Simulation summary

amorphous form of InGaZnO4, H atom (of a hydroxyl; nearest O at 0.992 and 1.77 Å; its O has Ga at 1.88 Å (which has 4 O), Zn at 2.06 Å (5 O)) at interstitial H (charge +1; as a hydroxyl; nearest metals Zn at 2.3 Å, Ga at 2.4 Å, Zn at 2.8 Å, In at 3.0 Å and Ga at 3.1 Å)
functional: LAK on r2SCAN geometries
remark: such values missed their lab check, which had only other elements; a learned potential made the glass; the structure isn't a minimum in HSE06; includes a lasting rearrangement of the glass
electric quadrupole coupling constant C_Q of the ²H nucleus: 0.217 MHz
asymmetry parameter of the nuclear quadrupole interaction: 0.03